{"compound": "clean copper (111) surface", "system": "reaction Zr(NMe2)4 → Zr(NMe2)3* + NMe2* (Zr(NMe2)4 = tetrakis(dimethylamido)zirconium) at a full inhibitor layer of acetylacetone (enol) (bound by Hacac → C5H7O2* + ½ H2; 2.7 per nm²), 1.48 nm² periodic slab, gas held at 10 Pa", "method": "transition-state theory on rev-vdW-DF2//r2SCAN+rVV10", "remark": "not checked against measurements; a higher saddle may lie on the way; a product has no bond to the surface, and might desorb; from a constrained structure, not a true saddle; includes a rearrangement of the surface; the inhibitors move aside, over an unknown barrier; with estimated vibrations", "log10 of the net rate per site in s⁻¹, ignoring competing reactions (150 °C)": -11.9, "log10 of the net rate per site in s⁻¹, ignoring competing reactions (250 °C)": -10.8, "log10 of the net rate per site in s⁻¹, ignoring competing reactions (350 °C)": -10.0}